DFT results

| compound | symmetry | case | method | bulk modulus B [GPa] |
|---|---|---|---|---|
| Ba₂ScBiN₆ | P4/mmm, tetragonal | 1/1 superlattice | PET-MAD-S 1.6 (machine-learned potential) | 111 |
| Ba₃Ca₃S₅ | C2/m, monoclinic | 2/2 superlattice | PET-OMAD-S (machine-learned potential) | 44 |
| CoSeS | Pmn2₁, orthorhombic | - | MACE-MPA-0 (machine-learned potential) | 125 |
| TiNbC | P-3m1, trigonal | 2/2 superlattice | MACE-MPA-0 (machine-learned potential) | 169 |